DFT results

compound & space group & lab value & method & remark & enthalpy of formation [eV atom⁻¹] \\
\hline
HfTi$_{2}$Zn$_{3}$ & P4/mmm & - & PET-OMat-S (machine-learned potential) & - & -0.20 \\
Na5HCl2F2 & C2/m & - & SevenNet-0+D3(BJ) (machine-learned potential) & - & -1.91 \\
pyrite sodium hyperoxide & - & NaO2 (Fm-3m): formation enthalpy -260.2 kJ/mol (298 K) & rVV10 & doubtful: it includes the strain energy of another functional's geometry & -0.87 \\
SrGa$_{6}$ & P4/nbm & - & DFT-PBEsol & - & -0.28 \\